First-principles data

Q: What does r²SCAN+rVV10 shifted to the HSE06 gap give for AlHSe in #58?
A: The onset of direct absorption at 1 per μm is 4.62 eV, the calculated onset above band gap is 0.56 eV, the onset of direct absorption at 10 per μm is 4.87 eV, the direct absorption at 589 nm is 0.00 per μm and the efficiency of an ideal solar cell 0.5 μm thick by direct absorption is 0.0 %.

Q: What does r²SCAN+U shifted to the HSE06 gap give for Na2CoFeF8 in Cmmm?
A: The onset of direct absorption at 1 per μm is 4.71 eV, the calculated onset above band gap is 1.09 eV, the onset of direct absorption at 10 per μm is 5.02 eV, the direct absorption at 589 nm is 0.00 per μm and the efficiency of an ideal solar cell 0.5 μm thick by direct absorption is 0.1 %.

Q: What does r²SCAN shifted to the HSE06 gap give for KSrScSi2O7 in P21/c?
A: The onset of direct absorption at 1 per μm is 6.97 eV, the calculated onset above band gap is 0.22 eV, the onset of direct absorption at 10 per μm is 7.11 eV, the direct absorption at 589 nm is 0.00 per μm and the efficiency of an ideal solar cell 0.5 μm thick by direct absorption is 0.0 %.

Task: estimate the r²SCAN shifted to the HSE06 gap result for NaBa₄Ga₂B₈O₁₈Br₃ in #102.
Answer: onset of direct absorption at 1 per μm 6.10 eV, calculated onset above band gap 1.27 eV, onset of direct absorption at 10 per μm 6.90 eV, direct absorption at 589 nm 0.00 per μm and efficiency of an ideal solar cell 0.5 μm thick by direct absorption 0.0 %